V4GaGeC2 [P-6m2], (11-20) surface, 4.4 Å slab by HSE06 => computed energy band gap 0.00 eV
SnPt2O6 (tin platinum oxide) [C2/m], atomically thin sheet, 2L by HISS+SOC => computed energy band gap 4.39 eV